Calculations on MnNi5Al4 [P4/mmm] with LDA yield a near-Fermi-level density of states (DOS, window half-width ≈ 0.2 eV) of 0.543 states/eV per atom, a spin polarization ratio near the Fermi energy of -14.19 % and a maximum atom-resolved spin moment of 3.194 μB.

With WC, we obtain for Ba2PtAl [#160] a near-Fermi-level density of states (DOS, window half-width ≈ 0.2 eV) of 1.051 states/eV per atom and a Fermi-surface average of v_F of 2.923 10⁵ m/s.

Calculations on Ti3IrPd2Ge2Si [#38] with SCAN yield a near-Fermi-level density of states (DOS, window half-width ≈ 0.2 eV) of 0.698 states/eV per atom.

Calculations on Au3Ag7 [#12] with mBEEF yield a near-Fermi-level density of states (DOS, window half-width ≈ 0.2 eV) of 0.252 states/eV per atom.